DFT results

| Formula | Method | Remark | Rate constant k_hop(25 °C) per path, easiest direction [s⁻¹] | Rate constant k_hop(100 °C) per path, easiest direction [s⁻¹] | Rate constant k_hop(250 °C) per path, easiest direction [s⁻¹] | Rate constant k_hop(400 °C) per path, easiest direction [s⁻¹] |
|---|---|---|---|---|---|---|
| single W adatom on Ru(0001) with 0.25 ML Ta substituted into the top layer | transition-state theory on RPBE with r2SCAN+rVV10's prefactor | not checked against measurements; the added element's arrangement is assumed | 5e-15 | 1.2e-09 | 0.0016 | 4.0 |